According to optB88-vdW, a barium substitutional on potassium (site 2 of 2) in HgPbK₂Cl₆ (R3) (1/6 substitution) has a M_tot per cell of 1 μB and a maximum spin magnetic moment on a single atom of 0.367 μB.
According to HSE06, Pt₈La₃Ca (Cm) has a density of states N(E) averaged over approximately EF ± 0.4 eV of 0.426 states/eV per atom.
According to HSE06, Y₄CaBaO₈ (F4̄3m) has an incompressibility of 115 GPa.
At the r2SCAN level, the (100) surface of VMn2Al5 (I4/mmm) (7.6 Å film) (remark: doubtful) shows a net spin moment of 0.77 μ_B/atom.